r2SCAN with spin–orbit coupling run on BeZnO2 (No. 122), holes finished: highest power factor normalised by the relaxation time at 300 K = 23 ×10¹⁰ W/(m K² s), highest power factor normalised by the relaxation time at 600 K = 49 ×10¹⁰ W/(m K² s), highest power factor normalised by the relaxation time at 900 K = 60 ×10¹⁰ W/(m K² s)
r2SCAN+rVV10 and r2SCAN run on SnInScF6 (No. 156) finished: wavenumber ν̃ of the most intense IR line = 456 cm⁻¹, infrared intensity I_IR of the strongest IR-active phonon = 1362 km/mol, sum of IR intensities = 3636 km/mol, highest LO frequency of the IR-active modes = 568 cm⁻¹
r2SCAN with spin–orbit coupling run on arsenolamprite (As) (remark: The undoped crystal's own electrons and holes change the coefficient by 10 μV/K or more up to 10¹⁹ per cm³ at 300 K, up to 10¹⁹ at 600 K and up to 10²⁰ at 900 K, and the second set's often at heavier doping and lower temperature too. Those values, of which some even have their sign reversed, hang on the gap, and on giving electrons and holes the same relaxation time. r2SCAN usually makes a gap too narrow. HSE06 gives these bands a gap of 0.28 eV) finished: intrinsic S at 300 K = -44 uV/K, intrinsic S at 600 K = -53 uV/K, intrinsic S at 900 K = -57 uV/K
DFT-r2SCAN run on half-Heusler BiNiY (No. 216) finished: distance to the convex hull = 0.0 meV/atom, cohesive energy E_c = 4.44 eV per atom, density ρ = 8.83 g/cm3, heat of formation with spin-orbit effects included = -0.717 eV per atom
r2SCAN+rVV10 run on Ba2AgBi (Fm-3m), at 300 K finished: cubic force at classical thermal amplitudes (% of harmonic) = 24, four-phonon percentage of the total scattering rate of heat-carrying phonons = 20, coherences' conductivity κ_C as a percentage of total lattice thermal conductivity = 8
r2SCAN+rVV10 run on PuBr3-type NdBr3, at 600 K finished: frequency below which phonons contribute 50% of κ_L = 40 cm⁻¹, frequency below which phonons contribute 90% of κ_L = 112 cm⁻¹
r2SCAN+U run on CaV2O(PO4)2 (Pnma), at 300 K finished: phonon frequency below which 50% of the heat is carried for a grain size of 100 nm = 89 cm⁻¹, phonon frequency below which 90% of the heat is carried for a grain size of 100 nm = 332 cm⁻¹
DFT-r2SCAN run on CaC2O2N2 (R3c) finished: mass-specific isochoric heat capacity at 298 K = 0.764 J g⁻¹ K⁻¹
r2SCAN with spin–orbit coupling run on TlSbP2S6 (No. 4), holes finished: Seebeck coefficient at 900 K and a carrier concentration of 1e+18 cm⁻³ = 750 uV/K, Seebeck coefficient at 900 K and a carrier concentration of 1e+19 cm⁻³ = 552 uV/K, Seebeck coefficient at 900 K and a carrier concentration of 1e+20 cm⁻³ = 353 uV/K, Seebeck coefficient at 900 K and a carrier concentration of 1e+21 cm⁻³ = 151 uV/K
DFT-r2SCAN run on Sc2ZnGeO6 (No. 146) (remark: signs depend on the cell's orientation) finished: 13 component of the linear electro-optic tensor r = -2.65 pm/V, 51 component of the linear electro-optic tensor r = -1.23 pm/V, 22 component of the linear electro-optic tensor r = -0.93 pm/V, 11 component of the linear electro-optic tensor r = -0.90 pm/V, 33 component of the linear electro-optic tensor r = 0.39 pm/V, 41 component of the linear electro-optic tensor r = -0.09 pm/V
DFT-r2SCAN run on SrCaZnP2 (Cmc21) finished: mass-specific isochoric heat capacity at 298 K = 0.455 J g⁻¹ K⁻¹
DFT-r2SCAN run on Pt4Ti2ZrSb4 (No. 121) (remark: signs depend on the cell's orientation) finished: piezoelectric charge coefficient d14 = -3.7 pC/N, piezoelectric charge coefficient d36 = -2.5 pC/N
DFT-r2SCAN run on AgCr2S4 (Fd-3m) finished: average Ag vibrational frequency ω_av = 101 cm⁻¹, average Cr vibrational frequency ω_av = 201 cm⁻¹, average S vibrational frequency ω_av = 257 cm⁻¹
DFT-r2SCAN run on Pt2MgAgO6 (No. 65), at 300 K finished: frequency below which phonons contribute 50% of κ_L = 76 cm⁻¹, frequency below which phonons contribute 90% of κ_L = 192 cm⁻¹
r2SCAN+U run on SnMnMg2O6 (No. 146) finished: mass-specific isochoric heat capacity at 298 K = 0.570 J g⁻¹ K⁻¹
r2SCAN+U run on Li2CrVO4 (C2/m), at 600 K finished: median group velocity of heat-carrying phonons along the direction of lowest thermal conductivity = 3.2 km s⁻¹, κ-weighted median phonon lifetime for transport along the least conductive direction = 2.6 ps
r2SCAN+U run on MoMn2CaBa4O12 (No. 160) (remark: without LO-TO splitting) finished: highest-frequency Γ mode without LO–TO splitting = 856 cm⁻¹
r2SCAN with spin–orbit coupling run on BiTeCl (No. 186) (remark: The undoped crystal's own electrons and holes change the coefficient by 10 μV/K or more up to 10¹⁸ per cm³ at 600 K and up to 10¹⁹ at 900 K, and the second set's often at heavier doping and lower temperature too. Those values, of which some even have their sign reversed, hang on the gap, and on giving electrons and holes the same relaxation time. r2SCAN usually makes a gap too narrow. HSE06 gives these bands a gap of 0.78 eV) finished: equilibrium electron-hole pair density of the undoped crystal at 300 K = 5.9e+13 per cm³, equilibrium electron-hole pair density of the undoped crystal at 600 K = 6e+16 per cm³, equilibrium electron-hole pair density of the undoped crystal at 900 K = 9e+17 per cm³
DFT-r2SCAN run on Cu3Cs4F10 (No. 5) finished: phonon cutoff frequency = 515 cm⁻¹, zone-center wavenumber ν_LO of the highest longitudinal mode = 515 cm⁻¹, centroid of the phonon DOS = 196 cm⁻¹, equivalent Debye temperature for the first phonon frequency moment = 376 K, largest phonon band gap = 47 cm⁻¹, ZPVE = 36.4 meV/atom
DFT-r2SCAN run on Li2O2 (No. 189) finished: ε(0) = 8
DFT-r2SCAN run on CuMnCr4Se8 (F-43m) finished: formation enthalpy = -0.8 eV per atom
r2SCAN with spin–orbit coupling run on TeO3 (No. 12), conduction electrons finished: Seebeck coefficient at 300 K and a carrier concentration of 1e+18 cm⁻³ = -396 uV/K, Seebeck coefficient at 300 K and a carrier concentration of 1e+19 cm⁻³ = -206 uV/K, Seebeck coefficient at 300 K and a carrier concentration of 1e+20 cm⁻³ = -66 uV/K
DFT-r2SCAN run on Ca2BiO6As (No. 36), at 300 K finished: cubic force at classical thermal amplitudes (% of harmonic) = 16, four-phonon percentage of the total scattering rate of heat-carrying phonons = 13, coherences' conductivity κ_C as a percentage of total lattice thermal conductivity = 20
r2SCAN+U run on Mn6SbO12 (No. 148) finished: square root of the per-axis mean-square displacement (MSD) of Mn at 298 K = 0.071 angstrom, square root of the per-axis mean-square displacement (MSD) of Sb at 298 K = 0.060 angstrom, square root of the per-axis mean-square displacement (MSD) of O at 298 K = 0.085 angstrom